| compound | symmetry | case | functional | remark | result | experiment |
|---|---|---|---|---|---|---|
| LaRu2Ga2B | P4/mmm, tetragonal | - | MS2 | - | average volume per atom 16.2 A^3/atom | - |
| Li4IrCu | I422, tetragonal | - | r²SCAN | - | out-of-plane (c-axis) ρλ product 14.55 10⁻¹⁶ Ω m² | - |
| Pt2Cu3 | R-3m, rhombohedral | +2.4% equibiaxial strain in (0001), other strain components zero | HSE06 | - | computed bandgap energy 0.00 eV | - |
| NiCo | Fddd | - | GGA-PBEsol | doubtful: it relaxed to a cell whose proportions differ from the given one's by over 8% | net magnetization 1.15 Bohr magnetons per atom | Co0.5Ni0.5 (alloy, Fm-3m): saturation moment per atom 1.14 μB |